## zinc blende carborundum, aluminum on the silicon site (AlSi), charge state -1
r2SCAN meta-GGA results
d(Al–C) for the 4 closest C atoms: 1.97 Å
longitudinal force constant Φ_L(Al–C) for the 4 C atoms nearest to Al: 8.8 eV/Å²

## cubic diamond (carbon), aluminum at an interstitial site (Al_i), defect charge +2, spin magnetic moment 1 μ_B
r2SCAN meta-GGA results
aluminum–carbon separation for the 4th to 5th closest neighbouring carbon atoms: 1.79 Å
radial spring constant between aluminum and the 4th to 5th closest carbon atoms: 22.5 eV/Å²
aluminum–carbon separation for the 6th to 7th closest neighbouring carbon atoms: 1.92 Å
radial spring constant between aluminum and the 6th to 7th closest carbon atoms: 13.0 eV/Å²
aluminum–carbon separation for the 8th to 9th closest neighbouring carbon atoms: 1.94 Å
radial spring constant between aluminum and the 8th to 9th closest carbon atoms: 11.7 eV/Å²